{"compound": "a-In-Ga-O (cation ratio In:Ga = 1:5)", "system": "Ga atom (neighbours O at 1.80, 1.85 and 1.86 Å; H at 1.68 Å; nearest metal Ga at 3.08 Å; 1.68 Å from the defect) at an O vacancy holding two H (charge 0; as two H on metals; the missing O was bonded to 3 Ga; nearest metals Ga at 1.9 Å, Ga at 2.0 Å, Ga at 2.1 Å, Ga at 3.7 Å and Ga at 3.9 Å)", "method": "DFT-r2SCAN", "remark": "not checked against measurements; a learned potential made the glass; with the core hole its sign may differ", "initial-state Ga 1s binding-energy shift (relative to its element's mean in the defect-free film) [eV]": 0.53, "initial-state Ga 1s binding-energy shift (relative to the same atom without the defect) [eV]": 0.46}
{"compound": "amorphous Ga₂O₃ (a-Ga₂O₃)", "system": "Ga atom (bonded to 6 O; 3.83 Å from the defect) at an O vacancy (charge 0; the missing O was bonded to 3 Ga; nearest metals Ga at 1.4 Å, Ga at 1.5 Å, Ga at 2.8 Å, Ga at 3.2 Å and Ga at 3.3 Å)", "method": "DFT-r2SCAN", "remark": "not checked against measurements; a learned potential made the glass; with the core hole its sign may differ", "initial-state Ga 1s binding-energy shift (relative to its element's mean in the defect-free film) [eV]": -0.06, "initial-state Ga 1s binding-energy shift (relative to the same atom without the defect) [eV]": -0.16}
{"compound": "amorphous Ga-Zn oxide (Ga:Zn = 5:1)", "system": "Ga atom (bonded to 5 O; 3.70 Å from the defect) at an O vacancy holding two H (charge 0; as two H on metals; the missing O was bonded to 3 Ga; nearest metals Ga at 1.7 Å, Ga at 1.9 Å, Ga at 2.1 Å, Zn at 2.9 Å and Ga at 3.0 Å)", "method": "DFT-r2SCAN", "remark": "not checked against measurements; a learned potential made the glass; with the core hole its sign may differ", "initial-state Ga 1s binding-energy shift (relative to its element's mean in the defect-free film) [eV]": -0.33, "initial-state Ga 1s binding-energy shift (relative to the same atom without the defect) [eV]": 0.03}
{"compound": "a-Ga-Zn-O (cation ratio Ga:Zn = 1:1)", "system": "Ga atom (bonded to 5 O; to 4 O without the defect; 3.96 Å from the defect) at an O vacancy (charge 0; the missing O was bonded to 2 Ga and 1 Zn; nearest metals Ga at 1.5 Å, Ga at 1.7 Å, Zn at 2.5 Å, Ga at 3.5 Å and Ga at 3.8 Å)", "method": "DFT-r2SCAN", "remark": "not checked against measurements; a learned potential made the glass; with the core hole its sign may differ", "initial-state Ga 1s binding-energy shift (relative to its element's mean in the defect-free film) [eV]": 0.11, "initial-state Ga 1s binding-energy shift (relative to the same atom without the defect) [eV]": 0.06}
{"compound": "amorphous In-Ga oxide (In:Ga = 1:2)", "system": "Ga atom (bonded to 4 O; 3.40 Å from the defect) at an O vacancy holding two H (charge 0; as two H on metals; the missing O was bonded to 2 In and 1 Ga; nearest metals Ga at 1.9 Å, Ga at 2.7 Å, In at 2.9 Å, Ga at 3.2 Å and In at 3.3 Å)", "method": "DFT-r2SCAN", "remark": "not checked against measurements; a learned potential made the glass; with the core hole its sign may differ", "initial-state Ga 1s binding-energy shift (relative to its element's mean in the defect-free film) [eV]": 0.14, "initial-state Ga 1s binding-energy shift (relative to the same atom without the defect) [eV]": -0.27}
{"compound": "a-Ga-Zn-O (cation ratio Ga:Zn = 2:1)", "system": "Ga atom (with a share of the trapped electrons; neighbours O at 1.86, 1.94 and 1.95 Å; nearest metal Ga at 2.53 Å; 1.42 Å from the defect) at an O vacancy with one H 2.6 Å away (charge -1; as H on metal; the missing O was bonded to 3 Ga; the metals nearest to the vacant site are Ga at 1.4 Å, Ga at 1.6 Å, Ga at 2.2 Å, Ga at 3.4 Å and Zn at 3.4 Å)", "method": "DFT-r2SCAN", "remark": "not checked against measurements; a learned potential made the glass; metals trap two of the electrons; without the cell's charged background, about 0.2 eV higher per unit of positive charge; with the core hole its sign may differ", "initial-state Ga 1s binding-energy shift (relative to its element's mean in the defect-free film) [eV]": -0.06, "initial-state Ga 1s binding-energy shift (relative to the same atom without the defect) [eV]": -0.28}